formula  symmetry  system  functional  remark  energy relative to the P4/nmm structure [meV/atom]
FeSe  P6_3/mmc, No. 194  -  PET-OMat-S (machine-learned potential)  doubtful: it includes the strain energy of another functional's geometry  242.2
LaTe2  Pa-3, No. 205  -  DFT (LDA)  doubtful: it includes the strain energy of another functional's geometry  432.2
InBi  R-3m, No. 166  -  DFT-r2SCAN  doubtful: it includes the strain energy of another functional's geometry  137.5
trigonal YOF  -  initial symmetry C2/m  DFT (LDA)  doubtful: it includes the strain energy of another functional's geometry  -22.41
BiOF  R-3m, No. 166  -  DFT-PBEsol  -  10.44
hexagonal WO3  P6/mmm  -  WC  -  16.00
hexagonal NiSe  P6_3/mmc, No. 194  -  DFT-r2SCAN  doubtful: it includes the strain energy of another functional's geometry  -28.53
CuO  Cmce  -  SevenNet-0 (machine-learned potential)  doubtful: it includes the strain energy of another functional's geometry  -49.62
WS3  P-42_1m, No. 113  -  DFT (LDA)  doubtful: it includes the strain energy of another functional's geometry  -61.43
ZrAg  Pm-3m, No. 221  -  optB88-vdW  doubtful: it includes the strain energy of another functional's geometry  145.6
GaSb  Pa-3  -  MACE-MPA-0 (machine-learned potential)  doubtful: it includes the strain energy of another functional's geometry  -185.3
TiCd  R-3m  -  MACE-MPA-0 (machine-learned potential)  -  184.1